When the etch step CH3F(g) → CH3 (on 2 Ag) + F (on 3 Ag) (CH3F breaking its C-F bond) on clean Ag(111) (lateral cell area of 1.15 nm²) is calculated with r2SCAN+rVV10 (remark: not checked against measurements), the activation barrier (from the adsorbed state) is 1.42 eV, the transition-state energy (relative to the separated reactants) is 1.16 eV, the reverse barrier is 1.22 eV and the overall barrier (largest rise from any state to a later one) is 1.42 eV.
We ran rev-vdW-DF2//r2SCAN+rVV10 on the ligand transfer F* + AlCl(CH3)2 → Cl* + AlF(CH3)2, which hands Cl to a top Si atom (originally bonded to 3 N and 1 F) on β-Si3N4(0001) at a coverage of 6.0 F nm⁻² plus 6.0 NH nm⁻² (lateral cell area of 1.50 nm²) (remark: r2SCAN+rVV10 missed its lab check on barriers; a higher saddle may lie on the way) and found that its activation barrier (from the adsorbed state) is 1.42 eV, its transition-state energy (relative to the separated reactants) is 0.67 eV and its overall barrier (largest rise from any state to a later one, desorption included) is 1.42 eV.
When the reaction O-Co(acac)2* + H2O → O-Co(OH)(acac)* + Hacac (co-reactant's ligand exchange; following O-H* + Co(acac)3 → O-Co(acac)2* + Hacac; the grafted Co is bonded to one O and one OH of the surface) on hydroxylated α-cristobalite SiO2(101) with 4.9 single silanols per nm² (1.63 nm² slab cell) is calculated with HSE06-D3(BJ)//r2SCAN+rVV10 (remark: r2SCAN+rVV10 missed its lab check on barriers; a lower path may exist; a spin crossing wasn't calculated), the activation barrier (from the adsorbed state) is 1.04 eV and the reverse barrier (from the adsorbed products) is 0.04 eV.
When the etch step (*Ge)2GeF2 + HCl(g) → (*Ge)GeClF2 + *GeH (HCl breaking the Ge-Ge back bond; once the site has reacted with 1 HF) on slab of Ge(111) whose top-layer atoms are each capped with one H (periodic slab with a lateral area of 1.25 nm²) is calculated with RPBE//r2SCAN+rVV10 (remark: r2SCAN+rVV10 missed its lab check on barriers), the activation barrier (from the adsorbed state) is 1.86 eV, the transition-state energy (relative to the separated reactants) is 1.81 eV and the reverse barrier is 1.51 eV.
We ran rev-vdW-DF2//r2SCAN+rVV10 on the reaction O-H* + TiCp(OMe)3 → O-Ti(C5H5)(OMe)2* + MeOH (first ligand exchange) on hydroxylated anatase TiO2(001), with 4.7 terminal OH per nm² (1.28 nm² cell) (remark: r2SCAN+rVV10 missed its lab check on barriers; a higher saddle may lie on the way; a lower path may exist) and found that its activation barrier (from the adsorbed state) is 0.27 eV, its transition-state energy (relative to the separated reactants) is -0.57 eV, its reverse barrier (from the adsorbed products) is 0.23 eV and its overall barrier (largest rise from any state to a later one, desorption included) is 0.36 eV.
When the ligand transfer Cl* + Hacac → acac* + HCl, which hands acac to the added Co atom (originally bonded to 4 Cl) on CoCl2 (10-14) with one CoCl2 unit added (lateral cell area of 1.49 nm²) is calculated with r2SCAN+rVV10 (remark: this method missed its lab check on barriers; a higher saddle may lie on the way), the activation barrier (from the adsorbed state) is 0.72 eV, the transition-state energy (relative to the separated reactants) is -0.83 eV, the reverse barrier (from the adsorbed products) is 0.26 eV and the overall barrier (largest rise from any state to a later one, desorption included) is 0.77 eV.
We ran RPBE//r2SCAN+rVV10 on the ligand transfer F* + CCl4 → Cl* + CFCl3, which hands Cl to a top Al atom (originally bonded to 5 F) on fivefold-coordinated site on the α-AlF3 (01-12) surface (lateral cell area of 1.92 nm²) (remark: r2SCAN+rVV10 missed its lab check on barriers; the saddle may be that of another motion) and found that its activation barrier (from the adsorbed state) is 0.76 eV, its transition-state energy (relative to the separated reactants) is 1.15 eV and its reverse barrier (from the adsorbed products) is 0.05 eV.
We ran ωB97M-V//r2SCAN+rVV10 on the reaction Al(CH3)3(g) → Al(CH3)2* + CH3* (dissociative adsorption; Al(CH3)2 goes to the N atom and CH3 to the In atom) at two bonded surface atoms (bare In and bare N) on clean InN(11-20) (1.40 nm² cell) (remark: r2SCAN+rVV10 missed its lab check on barriers; the saddle covers only part of the step; the saddle may be that of another motion) and found that its activation barrier (from the adsorbed state) is 0.43 eV, its transition-state energy (relative to the separated reactants) is -2.51 eV and its reverse barrier is 0.22 eV.
We ran PBE0-D3(BJ) on r2SCAN+rVV10 geometries on the reaction Zn-O + NH3 → Zn-NH2 + H-O of one molecule with one Zn-O bond in amorphous InGaZnO4 (at one 1.97 Å bond picked as typical, with the attacked Zn bonded to 5 O, and the leaving O to 1 Ga, 1 Zn and 1 In at angles of 99° and 126° to the bond) (remark: barely checked against measurements; a learned potential made the glass; other bonds change too; probably about 0.2 eV too low, to judge by coupled cluster on molecules; the search is unsure in glasses with a metal; includes the molecule's move from another atom, where it may react more easily; the attacked bond doesn't fully break) and found that its activation barrier (from the molecule's lowest state beside the bond) is 1.19 eV.
When the ligand transfer Cl* + CH3COOH → CH3COO* + HCl, which hands CH3COO to a top Ni atom (originally bonded to 5 Cl) on NiCl2(10-14) facet (lateral cell area of 1.44 nm²) is calculated with ωB97M-V//r2SCAN+rVV10 (remark: r2SCAN+rVV10 missed its lab check on barriers), the activation barrier (from the adsorbed state) is 1.09 eV, the transition-state energy (relative to the separated reactants) is 0.07 eV, the reverse barrier (from the adsorbed products) is 0.02 eV and the overall barrier (largest rise from any state to a later one, desorption included) is 1.24 eV.
When the reaction CH4(g) + H* → CH3* + H2(g) (exchange with a surface group; the two bonds swap partners) at a surface Si atom on hydrogen-covered (11-20) surface of 4H-SiC (periodic cell with a 1.07 nm² cross section) is calculated with HSE06-D3(BJ)//r2SCAN+rVV10 with a ωB97M-V cluster correction (remark: not checked against measurements), the activation barrier (from the adsorbed state) is 3.66 eV, the transition-state energy (relative to the separated reactants) is 3.51 eV, the reverse barrier (from the adsorbed products) is 3.29 eV and the overall barrier (largest rise from any state to a later one, desorption included) is 3.66 eV.
When the reaction Si-Si + HCl → Si-Cl + H-Si of one molecule with one Si-Si bond in silicon-rich hydrogenated amorphous silicon nitride (SiN:H) with 13% H (modelled as Si52N56H16) (at the bond with the lowest transition state found) is calculated with r2SCAN+rVV10 (remark: barely checked against measurements; the glass is a bond-switching model; probably about 0.2 eV too low, to judge by coupled cluster on molecules; the molecule may have easier ways to react; the attacked bond doesn't fully break; a higher saddle may lie on the way), the activation barrier (from the molecule's lowest state beside the bond) is 1.24 eV.
We ran RPBE//r2SCAN+rVV10 on the ligand transfer F* + HCOOH → HCOO* + HF, which hands HCOO to a top Mg atom (originally bonded to 5 F) on MgF2(110) facet (lateral cell area of 1.58 nm²) (remark: r2SCAN+rVV10 missed its lab check on barriers; a lower path may exist) and found that its activation barrier (from the adsorbed state) is 1.42 eV, its transition-state energy (relative to the separated reactants) is 0.54 eV, its reverse barrier (from the adsorbed products) is 1.17 eV and its overall barrier (largest rise from any state to a later one, desorption included) is 1.42 eV.
When the reaction In-O + H2 → In-H + H-O of one molecule with one In-O bond in In2O3 (amorphous) (one representative scissile bond (2.23 Å), attacked In centre bound to 6 O, leaving-group O bound to 4 In at 101°, 103° and 114° to the scissile bond) is calculated with PBE0-D3(BJ) on r2SCAN+rVV10 geometries (remark: barely checked against measurements; a learned potential made the glass; other bonds change too; probably about 0.2 eV too low, to judge by coupled cluster on molecules; the search is unsure in glasses with a metal; reducing the cations instead may be far more favourable), the activation barrier (from the molecule's lowest state beside the bond) is 0.58 eV.
We ran RPBE//r2SCAN+rVV10 on the reaction O-H* + O-Ti(NMe2)3* → (O)2Ti(NMe2)2* + HNMe2 (later ligand exchange; following O-H* + Ti(NMe2)4 → O-Ti(NMe2)3* + HNMe2; the grafted Ti is bonded to one O and one OH of the surface) on hydroxyl-covered (0001) face of hexagonal La2O3 with an areal density of 10.0 OH nm⁻² (1.20 nm² slab cell) (remark: r2SCAN+rVV10 missed its lab check on barriers) and found that its activation barrier is 0.18 eV and its reverse barrier (from the adsorbed products) is 0.23 eV.
We ran ωB97M-V//r2SCAN+rVV10 on the ligand transfer F* + Si(CH3)4 → CH3* + SiF(CH3)3, which hands CH3 to the added Zr atom (originally bonded to 6 F) on β-ZrF4(100) with one added ZrF4 unit (1.54 nm² cell) (remark: r2SCAN+rVV10 missed its lab check on barriers; a lower path may exist) and found that its activation barrier (from the adsorbed state) is 1.57 eV, its transition-state energy (relative to the separated reactants) is 1.09 eV, its reverse barrier (from the adsorbed products) is 1.23 eV and its overall barrier (largest rise from any state to a later one, desorption included) is 1.57 eV.
We ran r2SCAN+rVV10 on the etch step (*Si)GeF3 → *SiF + GeF2(g) (GeF2 leaving) on Si(111), with one H on each top Si atom (1.15 nm² cell) (remark: this method missed its lab check on barriers) and found that its activation barrier is 1.15 eV.
We ran r2SCAN+rVV10 on the reaction O-H* + SiH2Cl2 → O-SiH2Cl* + HCl (first ligand exchange) on hydroxylated wurtzite ZnO(10-10) with 3.0 terminal OH, 3.0 bridging OH and 3.0 H2O per nm² (1.34 nm² slab cell) (remark: this method missed its lab check on barriers; a higher saddle may lie on the way) and found that its activation barrier (from the adsorbed state) is 0.87 eV, its transition-state energy (relative to the separated reactants) is -0.23 eV, its reverse barrier (from an intermediate) is 1.04 eV and its overall barrier (largest rise from any state to a later one, desorption included) is 0.87 eV.
We ran rev-vdW-DF2//r2SCAN+rVV10 on the etch step *NbBr2 + *Br → NbBr3(g) (the Nb is an adatom, and takes Br from the terrace) on Nb(110) with 0.8 Br per nm² on its terrace (1.23 nm² cell) (remark: not checked against measurements; a higher saddle may lie on the way) and found that its activation barrier is 0.41 eV and its reverse barrier (from the adsorbed products) is 0.03 eV.
We ran HSE06-D3(BJ)//r2SCAN+rVV10 on the reaction In (adatom) + Si (top layer) → In (top layer) + Si (adatom) (an adatom's exchange into the top layer) on clean Si(001)-2×1 at an in-plane strain of +3.0% (2.51 nm² slab cell) (remark: not checked against measurements; a bare dimer is flat rather than buckled in some state; a structure isn't fully relaxed; its electronic state is in doubt; on this stretched face a flat dimer may be lower) and found that its activation barrier is 1.65 eV and its reverse barrier is 0.84 eV.
We ran rev-vdW-DF2//r2SCAN+rVV10 on the etch step *RuI + *I → RuI2(g) (the Ru is an adatom, and takes I from the terrace) on Ru(0001) with a terrace I coverage of 4.0 nm⁻² (lateral cell area of 1.01 nm²) (remark: not checked against measurements; its electronic state is in doubt) and found that its activation barrier is 0.25 eV and its reverse barrier (from the adsorbed products) is 0.09 eV.
When the reaction O-H* + Cu(acac)2 → O-Cu(acac)* + Hacac (first ligand exchange) on hydroxyl-covered α-Al2O3(0001) surface bearing 15.3 bridging OH groups nm⁻² (1.37 nm² slab cell) is calculated with ωB97M-V//r2SCAN+rVV10 (remark: r2SCAN+rVV10 missed its lab check on barriers; a lower path may exist; the saddle may be that of another motion), the activation barrier (from the adsorbed state) is 1.51 eV, the transition-state energy (relative to the separated reactants) is -0.49 eV, the reverse barrier (from the adsorbed products) is 0.28 eV and the overall barrier (largest rise from any state to a later one, desorption included) is 2.34 eV.
When the etch step (*Ge)(*Si)GeF2 + HF(g) → (*Ge)GeF3 + *SiH (HF breaking the Ge-Si back bond; once the site has reacted with 1 F2) on fluorine-passivated Si0.5Ge0.5(100)-2×1 surface with a single F bonded to every dimer atom (Ge with initial-state bonds to F at 1.72 and 1.78 Å, to Si at 2.40 Å and to Ge at 2.43 Å, 2.40 Å bond cleaving, in a 1.22 nm² cell) is calculated with rev-vdW-DF2//r2SCAN+rVV10 (remark: r2SCAN+rVV10 missed its lab check on barriers; one random arrangement of the alloy), the activation barrier (from the adsorbed state) is 1.86 eV, the transition-state energy (relative to the separated reactants) is 1.40 eV and the reverse barrier is 1.57 eV.
When the etch step HCl(g) → Cl (on 1 Hf) + H (on 1 O), with the surface's Hf-F and Hf-F formed, and O-Hf and Hf-F parted (HCl splitting its H-Cl bond, starting over Hf and O) on fluorinated (-111) facet of m-HfO2 carrying 18.3 F per square nanometre (lateral cell area of 1.31 nm²) is calculated with rev-vdW-DF2//r2SCAN+rVV10 (remark: not checked against measurements; a higher saddle may lie on the way; the saddle covers only a later part of the step; the surface is metastable, as it has a lower form), the activation barrier (from the adsorbed state) is 1.04 eV, the transition-state energy (relative to the separated reactants) is 0.75 eV and the overall barrier (largest rise from any state to a later one) is 1.04 eV.
When the etch step *Y + *OH + HCl(g) → *Y-Cl + H2O(g) (HCl turning OH into H2O; once the site has reacted with 1 HCl) on clean bixbyite Y2O3(111) surface (periodic slab with a lateral area of 1.94 nm²) is calculated with rev-vdW-DF2//r2SCAN+rVV10 (remark: not checked against measurements), the activation barrier (from the adsorbed state) is 0.51 eV, the transition-state energy (relative to the separated reactants) is 0.19 eV, the reverse barrier (from the adsorbed products) is 1.08 eV and the overall barrier (largest rise from any state to a later one, desorption included) is 0.54 eV.
When the reaction Hf-O + NH3 → Hf-NH2 + H-O of one molecule with one Hf-O bond in HfAl2O5 (amorphous) (one reaction site selected for a low transition state, bond length 3.89 Å, 6 O on the attacked Hf, 1 Al and 2 Hf on the leaving O, angles to that bond at O of 64°, 67° and 134°) is calculated with PBE0-D3(BJ) on r2SCAN+rVV10 geometries (remark: barely checked against measurements; a learned potential made the glass; other bonds change too; probably about 0.2 eV too low, to judge by coupled cluster on molecules; the search is unsure in glasses with a metal; the attacked bond doesn't fully break; a higher saddle may lie on the way), the activation barrier (from the molecule's lowest state beside the bond) is 0.48 eV.
When the ligand transfer O* + GeF4 → O-GeF3* + F*, which hands F to a top Mg atom (originally bonded to 5 O) on adsorbate-free MgO(100) (lateral cell area of 1.41 nm²) is calculated with HSE06-D3(BJ)//r2SCAN+rVV10 (remark: not checked against measurements; a lower path may exist; the saddle may be that of another motion), the activation barrier (from the adsorbed state) is 2.20 eV, the transition-state energy (relative to the separated reactants) is -0.25 eV and the reverse barrier is 0.05 eV.
We ran rev-vdW-DF2 on r2SCAN+rVV10 geometries on the reaction Ge-Se + CH3OH → Ge-OCH3 + H-Se of one molecule with one Ge-Se bond in GeSe (amorphous) (mean value for 3 representative bonds) (remark: barely checked against measurements; a learned potential made the glass; probably about 0.2 eV too low, to judge by coupled cluster on molecules; many such bonds gave no path; at some sites a higher saddle may lie on the way) and found that its activation barrier (from the molecule's lowest state beside the bond) is 2.09 eV.
When the reaction H* + H* → H2(g) (recombinative desorption) at two bonded surface atoms (Ga-H and As-H) on otherwise clean GaAs(110), strained by +3.0% in its plane (1.44 nm² cell) is calculated with r2SCAN+rVV10 (remark: this method missed its lab check on barriers; a higher saddle may lie on the way), the activation barrier is 1.40 eV and the reverse barrier (from the adsorbed products) is 1.27 eV.
We ran RPBE//r2SCAN+rVV10 on the reaction NH3(g) → NH2* + H* (dissociative adsorption; NH2 goes to the Ga atom and H to the N atom) at two bonded surface atoms (bare Ga and bare N) on GaN (10-10) (clean surface, in-plane strain −1.5%) (1.28 nm² slab cell) (remark: r2SCAN+rVV10 missed its lab check on barriers) and found that its activation barrier (from the adsorbed state) is 0.85 eV and its transition-state energy (relative to the separated reactants) is -0.24 eV.
When the etch step CH3Cl(g) → CH3 (on 1 Sb) + Cl (on 1 Ga) (CH3Cl breaking its C-Cl bond) on bare GaSb(110) (1.58 nm² cell) is calculated with r2SCAN+rVV10 (remark: not checked against measurements), the activation barrier (from the adsorbed state) is 0.50 eV, the transition-state energy (relative to the separated reactants) is 0.02 eV, the reverse barrier is 1.46 eV and the overall barrier (largest rise from any state to a later one) is 0.50 eV.
We ran rev-vdW-DF2//r2SCAN+rVV10 on the reaction As (second layer) + Si (top layer) → As (top layer) + Si (second layer) (direct exchange between the top two layers; the two bonded atoms swap places directly, with no adatom or vacancy to help) on clean Si(001)-2×1, strained by −3.0% in its plane (2.22 nm² cell) (remark: not checked against measurements; a bare dimer is flat rather than buckled in some state) and found that its activation barrier (largest rise from a minimum to a saddle) is 0.90 eV and its reverse barrier (largest rise from a minimum to a saddle) is 1.83 eV.